r2SCAN predicts that orthorhombic Si3 Sr1 Y1 (space group Cmcm) has a ΔH_f of -0.51 eV/atom.